amorphous InGaZnO4 with a low mass density of 5.53 g cm⁻³, In atom (neighbours O at 2.06, 2.07, 2.07 and 2.08 Å; nearest metal In at 3.26 Å; 2.54 Å from the defect) at an O vacancy (charge +1; the missing O was bonded to 4 In; nearest metals In at 2.2 Å, In at 2.3 Å, In at 2.5 Å, In at 2.5 Å and Ga at 3.5 Å)
functional: HSE06 on r2SCAN geometries
remark: a learned potential made the glass; this form is never the stable one in HSE06
atomic s spin population ρs in the PAW sphere: 0.002 electrons
on-site p spin magnetisation within the PAW radius: 0.000 electrons
d contribution to the atomic spin moment inside the PAW sphere: 0.000 electrons

amorphous In-Ga-O with In:Ga = 1:5, In atom (neighbours O at 2.02, 2.02, 2.07 and 2.09 Å; nearest metal Ga at 3.37 Å; 5.76 Å from the defect) at interstitial H (charge 0; as a hydroxyl; nearest metals Ga at 2.1 Å, Ga at 2.4 Å, In at 2.7 Å, Ga at 2.7 Å and Ga at 3.3 Å)
functional: HSE06 on r2SCAN geometries
remark: a learned potential made the glass; this form is never the stable one in HSE06
atomic s spin population ρs in the PAW sphere: 0.001 electrons
on-site p spin magnetisation within the PAW radius: 0.000 electrons
d contribution to the atomic spin moment inside the PAW sphere: 0.000 electrons

amorphous Ga-Zn-O with Ga:Zn = 1:5, Ga atom (neighbours O at 1.87, 1.95 and 1.97 Å; H at 1.77 Å; nearest metal Zn at 2.71 Å; 1.63 Å from the defect) with the most spin in its sphere at an O vacancy holding one H (charge 0; as H on metal; the missing O was bonded to 1 Ga and 3 Zn; nearest metals Ga at 1.6 Å, Zn at 2.0 Å, Zn at 2.1 Å, Zn at 2.8 Å and Ga at 3.2 Å)
functional: DFT-r2SCAN
remark: a learned potential made the glass; this form is never the stable one in HSE06
atomic s spin population ρs in the PAW sphere: 0.061 electrons
on-site p spin magnetisation within the PAW radius: 0.070 electrons
d contribution to the atomic spin moment inside the PAW sphere: 0.013 electrons